transition-state theory on rev-vdW-DF2//r²SCAN+rVV10 gives the reaction O-[C4H12NSi]* + CoCp2 → O-Co(C5H5)* + [C4H12NSi]C5H5 (CoCp2 = bis(cyclopentadienyl)cobalt) at a full inhibitor layer of bis(dimethylamino)dimethylsilane (bound by SiMe2(NMe2)2 + H* → SiC4H12N* + C2H7N; 2.1 per nm²) on amorphous SiO₂ with 4.1 OH/nm² (surface cell area 1.45 nm², p = 10 Pa) (remark: not checked against measurements; from a constrained structure, not a true saddle; its electronic state is in doubt; one patch of a glass that a learned potential made; the slab has a lower form; with estimated vibrations) a log10 of the rate constant from the adsorbed state in s⁻¹ at 250 °C of -31.7.